Calculated properties

GaTaS2Se2 (#6); r2SCAN+D3(BJ); mean distance from the Ga site to its 5 nearest neighbours 2.469 Å
SnPbGa2P2As2 (Cm); DFT-PBEsol; mean distance from the Ga site to its 5 nearest neighbours 2.535 Å
Y3Sc2GaN6 (#8); DFT-r2SCAN; mean distance from the Ga site to its 5 nearest neighbours 2.207 Å
GaAlO3 (#9); DFT-PBE; mean distance from the Ga site to its 5 nearest neighbours 1.951 Å